Computed values

GGA-PBEsol run on t-phase (P42/nmc) Hf0.5Zr0.5O2 with Gd and Ga dopants on 3.12% and 3.12% of the cation sites and compensating vacancies on 1.56% of the O sublattice, fully relaxed Hf15Zr15GdGaO63 supercell, one special quasi-random structure (remark: not checked against measurements) finished: shortest axis of the pseudocubic unit cell = 5.071 Å, intermediate edge length of the pseudocubic cell = 5.072 Å, longest pseudocubic lattice parameter = 5.174 Å
HSE run on monoclinic Hf0.75Zr0.25O2, space group P21/c, doped with gallium (6.25% of cation sites) and containing 1.56% compensating oxygen vacancies, fully relaxed Hf23Zr7Ga2O63 supercell, one special quasi-random structure (remark: not checked against measurements) finished: shortest axis of the pseudocubic unit cell = 5.132 Å, intermediate edge length of the pseudocubic cell = 5.151 Å, longest pseudocubic lattice parameter = 5.312 Å